{"compound": "SiO2 on Si3N4", "system": "N atom (bonded to 3 Si at 1.70 to 1.79 Å; 3.3 Å from the defect's centre; 3.7 Å into the amorphous Si3N4 from the interface) at an N vacancy (charge 0; spin moment 1 μB; 5.8 Å into the amorphous Si3N4 from the interface) in a stack", "method": "HSE06", "remark": "one small model of the interface; atoms move off their sites", "intrinsic-atomic-orbital (IAO) charge of N (ground state) [e]": -1.13}